DFT results

TiPt8 on top of AlGaN2(0001); r2SCAN with HSE06 band edges (remark: this method failed its lab check); Schottky barrier height for electrons: 2.54 eV; Schottky barrier height for holes: 1.64 eV
HfSiO4(100) (I4_1/amd) contacted by Dy(0001) (P6_3/mmc); r2SCAN+rVV10 with HSE06 band edges (remark: this method failed a lab check: a barrier's change between two metals on one substrate; 4f levels left out); Schottky barrier height for electrons: 1.59 eV; Schottky barrier height for holes: 5.70 eV